DFT results

formula & space group & theory & theoretical E_gap [eV] \\
\hline
RbMnTe₂ & I-4m2 & SCAN & 0.0 \\